When a sheet of Pd2 Pt1 S5 Se1 is calculated with r²SCAN (remark: doubtful), the IP is 6.58 eV.
When a neutral S vacancy in a sheet of Sb2SSeTe (35-atom cell) is calculated with GGA-PBE (remark: doubtful), the IP is 4.99 eV.
We ran revPBE on a (001) film of Ag1 Cl1 (around 11 angstroms thick, outermost silver swapped out for sodium) and found that its IP is 4.94 eV.
When a sheet of BP (P63/mmc) (2 layers) is calculated with rev-vdW-DF2 (remark: doubtful: the k-points may have missed a band edge, or a crossing of bands), the IP is 5.36 eV.